First-principles data

Calculations on the Σ43 (761)[-111] symmetric tilt grain boundary in fcc Ir with RPBE (remark: not checked against measurements; may depend on the cell's size) yield a separation energy of 3.77 J m⁻².